Calculations on a ZrPd$_{3}$/Ga$_{2}$AsP(110) Schottky contact with r2SCAN yield a specific interface energy γ$_{i}$ of 0.99 J/m2. With r²SCAN+rVV10, we obtain for GaP(110) with an Ag$_{2}$O(110) overlayer a W$_{sep}$ of 1.82 J/m2, a shortest interfacial contact distance of 1.87 Å and an interface dipole Δ of -0.88 eV. With HSE06 + SOC, we obtain for the CdTe/Zn$_{x}$Mg$_{1-x}$Te (x = 0.0625) interface grown on CdTe(001) a CBO (Zn$_{0.0625}$Mg$_{0.9375}$Te − CdTe) of 0.936 eV, a VBO (CdTe − Zn$_{0.0625}$Mg$_{0.9375}$Te) of 0.608 eV, a calculated band gap of CdTe of 1.266 eV and a calculated band gap of Zn$_{0.0625}$Mg$_{0.9375}$Te of 2.811 eV. Calculations on W_Ti at the C54-TiSi$_{2}$(111)/Si(001) interface (1.12 x 10^14 cm^-2) with r2SCAN (remark: an idealized interface; this method failed its lab check) yield an impurity segregation energy at the interface with respect to bulk TiSi$_{2}$ (C54) of -0.03 eV and a ΔSBH for electrons (doped − undoped) of -0.02 eV.